First-principles data

Calculations on a surface O atom (bonded to Si, and to Si of the adsorbate; 2.5 Å below the adsorbate-free surface's top heavy atom) beside reacted trisilylamine (split into H6NSi2 (on Si) and SiH3 (on O)) on dried amorphous SiO2 surface with strained, exposed Si and a free OH density of 1.4 nm⁻² (adsorption density 0.69 nm⁻²) with r2SCAN+rVV10 (remark: one small patch, and a learned potential made the glass; the surface is metastable, as it has a lower form; other products may be lower) yield a bond length d(O-Si) of 1.60 Å and an O–Si(ads) bond length of 1.63 Å. Calculations on the exit-channel complex of the gas-phase Pt(CH2CHCH2)2 + Si2H6 → Pt(CH2CHCH2)(SiH3) + SiH3CH2CHCH2 silylation (in the singlet electronic state) with PW6B95-D3(BJ)//ωB97X-D3(BJ) (remark: not checked against measurements) yield a 298 K enthalpy referenced to the isolated reactants of -105.0 kJ mol⁻¹. With PBEsol (partly with r2SCAN force constants) + T-matrix and Boltzmann transport, we obtain for a Ge dopant on an In site in InP (q = +1, defect density 1×10²⁰ cm⁻³, without phonon-carrier scattering) (remark: the same calculation in r2SCAN missed its lab check on dopants that give free carriers; the defect's scattering is probably a little low) a kL (T = 300 K, boundary scattering length 20 nm) of 3.72 W m-1 K-1, a kL (T = 300 K, boundary scattering length 100 nm) of 8.47 W m-1 K-1 and a kL (T = 300 K, boundary scattering length 1000 nm) of 18.5 W m-1 K-1. With hybrid DFT (HSE06), we obtain for a vacancy of Si next to interstitial F in 4H-SiC [P63mc] (4H polytype, charge -1, spin 1, on the hexagonal site of Si, about Cs symmetry, nucleus: Si with 4 C at 1.82 to 1.90 Å, 1.82 Å from the atom with the most spin, mean of 4 alike) (remark: the isotropic part lacks core polarization) an isotropic HFCC of ²⁹Si of 12.7 MHz and a ²⁹Si dipolar hyperfine coupling T (A∥ = a_iso + 2T) of 0.26 MHz. Calculations on the etch step (*N)2(*NH)SiF + HF(g) + NH3(g) → (*N)2SiF2···*NH2 + NH3(g) (HF adding across the Si-N back bond (to *NH), with NH3 as the proton's relay) on β-Si3N4(0001) with 6.0 F and 6.0 NH per nm² (1.50 nm² cell) with HSE06-D3(BJ)//r2SCAN+rVV10 (remark: one edge is a state of the slab's back) yield a calculated pre-reaction bandgap of the thin slab with surface states of 4.98 eV, a slab valence band maximum (VBM) including surface states, relative to vacuum, before reaction of -6.93 eV, a lowest unoccupied level of the slab relative to the vacuum level before reaction of -1.95 eV, a calculated thin-slab E_gap incl. surface states after reaction and desorption of any volatile product of 5.00 eV, a vacuum-referenced energy of the slab's highest occupied state after reaction and desorption of any volatile product of -7.13 eV and a vacuum-aligned lowest unoccupied level of the product slab, free of gaseous products of -2.12 eV. Calculations on Sc-doped monoclinic Hf0.25Zr0.75O2 (P21/c) with Sc on 6.25% of cation sites and charge-compensating vacancies on 1.56% of O sites (zero external stress, random alloy modelled by one Zr23Hf7Sc2O63 SQS) with DFT (LDA) yield a mean static k value at fixed strain of 18.7, a smallest principal static relative permittivity, strain-clamped of 15.6, an intermediate principal low-frequency dielectric constant at constant strain, ionic plus electronic of 19.4 and a highest principal component of the static clamped-strain permittivity of 21.1. With DFT (r2SCAN), we obtain for an O atom (bonded to 2 In and 2 Zn; 3.04 Å from the defect) at an O vacancy (charge 0; the missing O was bonded to 2 In and 2 Zn; nearest metals Zn at 1.7 Å, Zn at 1.8 Å, In at 2.4 Å, In at 2.7 Å and Zn at 2.7 Å) in amorphous In-Ga-Zn oxide (In:Ga:Zn = 5:1:3) (remark: such values missed their lab check; a learned potential made the glass) an oxygen-17 quadrupolar coupling C_Q of -1.91 MHz and an EFG asymmetry parameter η of 0.66. Calculations on a freestanding (-111)-oriented monoclinic Hf0.5Zr0.5O2 (P21/c) thin film with a thickness of 2 cation layers (alternating Hf and Zr planes, 4 O per surface per 44 Å² cell replaced by 2 F each) with LDA on r2SCAN+rVV10 geometries (remark: not checked against measurements; it may have no barrier to the lower form; only metastable) yield an E_surf (mean of both faces, relative to the crystal and free HF and H2O at 0 K) of -1.06 J/m2, an energy with respect to the bulk monoclinic (P21/c) phase and isolated HF and H2O molecules at 0 K of -730.3 meV per cation, a surface reaction energy for HF on the bare film, per O swapped for 2 F with H2O eliminated (negative if downhill) of -1.631 eV and an absolute value of the vacuum-level discontinuity across the film of 0.48 eV. With ωB97M-V//ωB97X-D3(BJ), we obtain for the gas-phase protolysis Cu(Me-amd) + HI → CuI + HMe-amd (HMe-amd: N,N'-dimethylacetamidine, Me-amd: N,N'-dimethylacetamidinate) (remark: this method missed its lab check on transition metals' reaction enthalpies) a H(products) − H(reactants) at 298 K of -119.0 kJ mol⁻¹, a Gibbs free energy change for the reaction at 100 °C and 1 bar of -124.1 kJ mol⁻¹, a Gibbs free energy change for the reaction at 200 °C and 1 bar of -125.7 kJ mol⁻¹, a Gibbs free energy change for the reaction at 300 °C and 1 bar of -127.3 kJ mol⁻¹ and a Gibbs free energy change for the reaction at 400 °C and 1 bar of -128.8 kJ mol⁻¹. With harmonic transition-state theory on rev-vdW-DF2, we obtain for CH3CH2CH* dissociation to CH3CH2C* + H* on the (110) face of the γ phase of TiAl, Al-terminated (remark: this method missed its lab check on barriers) a lg(k_fwd/s⁻¹) at 200 °C of 9.9, a lg(k_fwd/s⁻¹) at 300 °C of 10.5, a lg(k_fwd/s⁻¹) at 400 °C of 11.0 and a log10 kb (s⁻¹ per site, unit coverages) at 300 °C of 6.0. With optB88-vdW//rev-vdW-DF2, we obtain for a (10-12)-oriented surface of Ni2Al3 [P-3m1] (outer planes as cut: AlNi/AlNi/Al/AlNi at depths of 0.0/0.5/1.3/2.0 Å, axes: 4.0 × 4.0 × 4.9 Å) (remark: not checked against measurements) a workfunction of 4.83 eV. Calculations on the reaction Ru(cyclo[CH2CHCHCHCHCH])(PhEt)* → Ru(PhEt)* + cyclo[CH2CHCHCHCHCH]* on Ru(0001) (PhEt: ethylbenzene) with RPBE//rev-vdW-DF2 (remark: this method puts whole depositions too far uphill) yield a surface reaction energy ΔE, each adsorbate in its own cell of -1.64 eV. With DFT (LDA), we obtain for Ca/Hf co-substituted wurtzite GaN with cation-site fractions of 4.17% Ca and 4.17% Hf (0 GPa, Ga44Ca2Hf2N48 quasirandom supercell, single configuration, one polar domain) (remark: the same calculation in r2SCAN+rVV10 missed its lab check) a piezoelectric coefficient d33 of 4.2 pm/V, a piezoelectric coefficient d31 of -2.0 pm/V, a piezoelectric coefficient d15 of -3.7 pm/V and a clamped-film piezoelectric coefficient d33,f along c of 2.95 pm/V. With r2SCAN+rVV10, we obtain for Zr(NEtMe)4 adsorbed on amorphous InGaZnO4 with 6.9 OH per nm² (molecularly adsorbed at 0.43 per nm²) (remark: one small patch, and a learned potential made the glass; the surface is metastable, as it has a lower form; at best metastable, as a reacted form is lower in r2SCAN+rVV10) an adsorption-induced deformation energy of the surface of 1.44 eV, a ΔE_def of the adsorbate of 1.44 eV, an adsorbate-surface interaction energy relative to the deformed fragments of -5.20 eV and a non-local van der Waals contribution to the adsorption energy of -1.05 eV. Calculations on polar orthorhombic (Pca2_1) HfO2, Mo on 6.25% of cation sites, compensating cation vacancies on 3.12% of cation sites (zero external stress, one Hf29Mo2O64 SQS supercell, one domain, index 1 for the long axis and 3 for the polar axis, pointing along P relative to fluorite) with DFT (r2SCAN) (remark: not checked against measurements) yield an elastic tensor component C44 of 80 GPa, an elastic tensor component C55 of 77 GPa and an elastic tensor component C66 of 117 GPa. Calculations on Sc on Mg's site in MgO [Fm-3m] (charge +1, no free-carrier scattering) with r2SCAN + T-matrix and Boltzmann transport (remark: this method missed its lab check on dopants that give free carriers; the defect's scattering is probably a little low) yield a n_defect for a 10% reduction in κL at 300 K of 1e+20 cm^-3.